Within SevenNet-0 (machine-learned potential), Mn2Rh4AlSi in P4/mmm is found to have an energy of mixing from MnRh2Al and MnRh2Si in the Fm-3m structure of 3.204 meV/atom.